Calculated properties

| Formula | Symmetry | System | Theory | Remark | Result |
|---|---|---|---|---|---|
| Hf4Te3Se | I4mm | - | DFT (r2SCAN) | - | electronic DOS in a window of about ±0.4 eV centered on the Fermi energy 0.581 states/eV per atom |
| CoSn | No. 11 | - | PET-OMat-S (machine-learned potential) | - | cell volume per atom 16 A^3/atom |
| Ta2TiW3 | No. 65 | - | MACE-MPA-0 (machine-learned potential) | - | cell volume per atom 17 A^3/atom |
| CoAs2O6 | No. 162 | - | DFT (PBEsol) | not the ground state | formation energy per atom -1.1 eV atom⁻¹ |
| Zr2TiNi | No. 123 | - | DFT (PBEsol) | - | elastic modulus C13 109.0 GPa; elastic modulus C33 140.9 GPa; elastic modulus C44 60.24 GPa; Poisson's ratio νH in the Hill approximation 0.344; longitudinal acoustic velocity (polycrystalline average) 5.167 km s⁻¹; S-wave velocity of the polycrystalline material 2.517 km s⁻¹ |
| CdPbTeO6 | No. 149 | on the lattice of CdSnTeO6 | DD-RSH-CAM | - | calculated minimum vertical band gap 4.284 eV |
| TlInSe2O6F2 | No. 6 | - | HSEsol+SOC | - | cell volume per atom 15 A^3/atom |
| Hf2NbC2N | No. 107 | - | HISS+SOC | - | electronic DOS in a window of about ±0.2 eV centered on the Fermi energy 0.222 states/eV per atom |